PET-MAD-S 1.6 (machine-learned potential) gives PdAuCu2Sn4 (No. 10) (superlattice with a 1 + 1 repeat) a formation energy of -0.12 eV per atom.
optB88-vdW predicts that Cu2ScGaO4 (No. 164) (superlattice with a 1 + 1 repeat) (remark: doubtful: it includes the strain energy of another functional's geometry) has a formation energy of -2.07 eV per atom.